DFT results

With optB88-vdW//rev-vdW-DF2, we obtain for the reaction CH2C(C)CH2* → CH2C(C)CH* + H* on Al-terminated RuAl(100) precovered with 1.9 tmm per nm² (1.07 nm² cell, tmm: trimethylenemethane) (remark: not checked against measurements) a ΔE of reaction with adsorbates at infinite separation of 1.35 eV.
Calculations on the reaction Mo(PF3)2* → Mo(PF3)* + PF3* on Mo(110) with rev-vdW-DF2 (remark: this method puts whole depositions too far uphill) yield a ΔE of reaction with adsorbates at infinite separation of 0.39 eV.
Calculations on NHN* → NH* + N* on Ru(10-11) with rev-vdW-DF2 (remark: not checked against measurements) yield a ΔE of reaction with adsorbates at infinite separation of -1.69 eV.
Calculations on the reaction Si2H5* → SiH* + SiH4(g) (elimination from an adsorbed fragment; the group's SiH3 leaves with one of its own H atoms) at the two atoms of one dimer (Ge-Si2H5 and Ge-H) on H/Ge(001)-(2×1), H-covered everywhere but the reaction site (2.56 nm² cell) with HSE06-D3(BJ)//r2SCAN+rVV10 (remark: not checked against measurements) yield a reaction energy ΔE_r to the isolated products of 2.01 eV, an E_rxn, adsorbed final state, no desorption of 1.66 eV and an energy needed to release the adsorbed product into the gas phase of 0.35 eV.